Calculated properties

HSE06 gives Cl on the Se site in a sheet of TeSe₂ (1 of 24 replaced) (remark: doubtful) a vacuum work function of 5.36 eV.
PBE0@PBE predicts that zinc-blende AlAs [F4̄3m] has a computed smallest direct gap of 3.459 eV. In the lab, it shows a smallest direct gap of 3.1 eV (300 K, at Gamma).
HSE06 gives tetragonal Fe₃Pt₂Ni [P4/mmm] a magnetization M of 1.89 μB/atom.
TASK predicts that rhombohedral Ge₄P₇N [R3] has a D(E) averaged from about 0.4 eV below to about 0.4 eV above E_F of 0.185 states/eV per atom.